AgAu₆Cd (Cmmm, orthorhombic)
functional: MS-B86bl
remark: doubtful: it includes the strain energy of another functional's geometry
formation energy: -0.09 eV/atom

CaF₆Ge (R-3m, rhombohedral)
functional: PBEsol+D3
formation energy: -3.09 eV/atom

ordered Zn₀.₅Hg₀.₅O (R-3m, rhombohedral)
functional: r2SCAN
formation energy: -0.96 eV/atom

AlCu₂InTe₄ (I-4, tetragonal)
functional: optB88-vdW
formation energy: -0.24 eV/atom